Simulation summary

transition state of the gas-phase abstraction Ni(acac)2 + H → Ni(CH3C(O)CHC(CH2)O)(acac) + H2, quartet path; acac: acetylacetonate
functional: ωB97X-D3(BJ)
magnitude of the imaginary frequency: 1499 cm-1
total Hirshfeld charge on the first reactant's atoms: 0.00 e
net spin population on the first reactant's atoms: 2.54

transition state of the gas-phase oxygen transfer Ir(acac) + N2O → IrO(acac) + N2, singlet path; acac: acetylacetonate
functional: ωB97X-D3(BJ)
magnitude of the imaginary frequency: 197 cm-1
Ir-N distance (shorter additional bond between the two reactants): 1.96 Å
Ir-N Mayer bond order (shorter additional bond between the two reactants): 0.74
Ir-N distance (longer additional bond between the two reactants): 3.00 Å
Ir-N Mayer bond order (longer additional bond between the two reactants): 0.23
total Hirshfeld charge on the first reactant's atoms: 0.30 e

the transition state of the gas-phase ligand exchange Pt(acac)2 + SiH2Cl2 → Pt(acac)Cl + SiH2ClOC(CH3)(CHC(CH3)(O)), singlet path, step 2 of 2; acac: acetylacetonate
functional: ωB97X-D3(BJ)
magnitude of the imaginary frequency: 98 cm-1
total Hirshfeld charge on the first reactant's atoms: 0.22 e

the transition state of the gas-phase ligand exchange ZrCl4 + SiH3N(CH3)2 → Zr(N(CH3)2)Cl3 + SiH3Cl, singlet path
functional: ωB97X-D3(BJ)
magnitude of the imaginary frequency: 113 cm-1
total Hirshfeld charge on the first reactant's atoms: -0.05 e

the transition state of the gas-phase oxidative addition Ir(CH2CHCH2)(CO)3 + H2O → IrH(CH2CHCH2)(OH)(CO)3, singlet path
functional: ωB97X-D3(BJ)
magnitude of the imaginary frequency: 1423 cm-1
total Hirshfeld charge on the first reactant's atoms: 0.14 e

gas-phase TS connecting the reactants MoCl$_5$ and SiF(OSiH$_3$)$_3$ with the products MoCl$_4$F and SiCl(OSiH$_3$)$_3$, doublet path; second reactant: a molecular model of a fluoride; surface modeled: silica
functional: ωB97X-D3(BJ)
magnitude of the imaginary frequency: 110 cm-1
total Hirshfeld charge on the first reactant's atoms: 0.13 e
net spin population on the first reactant's atoms: 0.99

the transition state of the gas-phase reaction Hf(CH3O)3Cp + Si(OH)2(OSiH3)2 → Hf(OSi(OH)(OSiH3)2)(CH3O)3 + CpH, singlet path; second reactant: a molecular model of a geminal silanol; surface modeled: silica
functional: ωB97X-D3(BJ)
magnitude of the imaginary frequency: 1239 cm-1
total Hirshfeld charge on the first reactant's atoms: 0.09 e

transition state for the gas-phase silylation reaction Ir(CH$_2$CHCH$_2$)(CO)$_3$ + SiH$_4$ → Ir(SiH$_3$)(CO)$_3$ + CH$_3$CHCH$_2$, S = 0 pathway, step 2 of 2
functional: ωB97X-D3(BJ)
magnitude of the imaginary frequency: 896 cm-1
Ir-H distance (additional bond between the two reactants): 1.65 Å
Ir-H Mayer bond order (additional bond between the two reactants): 0.48
total Hirshfeld charge on the first reactant's atoms: 0.08 e

the transition state of the gas-phase protolysis WCl6 + (CH3)2NNH2 → W(CH3N(CH3)NH)Cl5 + HCl, singlet path
functional: ωB97X-D3(BJ)
magnitude of the imaginary frequency: 159 cm-1
total Hirshfeld charge on the first reactant's atoms: -0.49 e

transition state of the gas-phase reaction MoOF4 + C6H5OH → Mo(OC6H5)(OH)F4, singlet path; second reactant: a molecular model of a phenolic hydroxyl; surface modeled: an oxidised carbon mask, or a resist
functional: ωB97X-V
magnitude of the imaginary frequency: 1386 cm-1
total Hirshfeld charge on the first reactant's atoms: -0.06 e

transition state of the gas-phase abstraction Nb((CH3)3CN)(N(CH3)2)3 + H → Nb(CH3C(CH2)(CH3)N)(N(CH3)2)3 + H2, on the doublet potential energy surface
functional: ωB97X-D3(BJ)
magnitude of the imaginary frequency: 1353 cm-1
total Hirshfeld charge on the first reactant's atoms: 0.04 e
net spin population on the first reactant's atoms: 0.62

transition state for SiCl$_3$(CH$_2$CH$_2$CH$_3$) + Si(OH)(OSiH$_3$)$_3$ → Si(OSiH$_3$)$_3$(OSiCl$_2$(CH$_2$CH$_2$CH$_3$)) + HCl in the gas phase, singlet path; second reactant: a molecular model of a lone silanol; surface modeled: silica
functional: ωB97X-D3(BJ)
magnitude of the imaginary frequency: 190 cm-1
total Hirshfeld charge on the first reactant's atoms: -0.12 e

transition state of the gas-phase protolysis WH2Cp2 + HCOOH → WH2(HCOO)Cp + CpH, singlet pathway
functional: ωB97X-D3(BJ)
magnitude of the imaginary frequency: 262 cm-1
W-H distance (additional bond between the two reactants): 2.35 Å
W-H Mayer bond order (additional bond between the two reactants): 0.14
total Hirshfeld charge on the first reactant's atoms: 0.51 e

transition state of the gas-phase reaction Hf(CH3)2Cp2 + SiH3OH → Hf(OSiH3)(CH3)Cp2 + CH4, singlet path; second reactant: a molecular model of a lone silanol, in its smallest model; surface modeled: silica
functional: ωB97X-D3(BJ)
magnitude of the imaginary frequency: 476 cm-1
Hf-H distance (additional bond between the two reactants): 2.22 Å
Hf-H Mayer bond order (additional bond between the two reactants): 0.13
total Hirshfeld charge on the first reactant's atoms: 0.04 e

transition state of the gas-phase protolysis Ni(CH2CHCH2)Cp + N2H4 → Ni(NH2NH)Cp + CH3CHCH2, singlet pathway
functional: ωB97X-D3(BJ)
magnitude of the imaginary frequency: 1447 cm-1
total Hirshfeld charge on the first reactant's atoms: -0.03 e

gas-phase TS connecting the reactants WCl$_5$ and Si(OCH$_3$)(OSiH$_3$)$_3$ with the products W(CH$_3$O)Cl$_4$ and SiCl(OSiH$_3$)$_3$, doublet path; second reactant: a molecular model of a methoxy group; surface modeled: silica
functional: ωB97X-D3(BJ)
magnitude of the imaginary frequency: 64 cm-1
total Hirshfeld charge on the first reactant's atoms: 0.02 e
net spin population on the first reactant's atoms: 0.99

transition state for the gas-phase protolysis reaction MoO$_2$Br$_2$ + N$_2$H$_4$ → MoO$_2$(NH$_2$NH)Br + HBr, S = 0 pathway, step 2 of 2
functional: ωB97X-D3(BJ)
magnitude of the imaginary frequency: 562 cm-1
total Hirshfeld charge on the first reactant's atoms: -0.31 e

TS for the homogeneous vapor-phase exchange of ligands that converts MoO$_2$Br$_2$ and SiH$_2$Cl$_2$ into MoH(O)$_2$Br and SiHBrCl$_2$, singlet pathway
functional: ωB97X-D3(BJ)
magnitude of the imaginary frequency: 99 cm-1
Mo-Si distance (additional bond between the two reactants): 3.17 Å
Mo-Si Mayer bond order (additional bond between the two reactants): 0.18
total Hirshfeld charge on the first reactant's atoms: 0.03 e